Simulation summary

RPBE ΔSCF on r2SCAN+rVV10 geometries run on bare (110)-oriented molybdenum surface, surface Mo atom (bonded to 10 Mo, and to F of the adsorbate; level with the adsorbate-free surface's top heavy atom; one of 6 alike) beside reacted NF3 (split into N (on Mo) and 3 × F (on Mo)), adsorbate coverage of 0.89 per nm² (remark: its lab check passed, but had no case like this; other products may be lower) finished: Mo 3d5/2 binding energy (referenced to the Fermi level, calibrated to one measured line) = 227.81 eV, ΔBE(Mo 3d5/2) vs. the substrate peak = -0.08 eV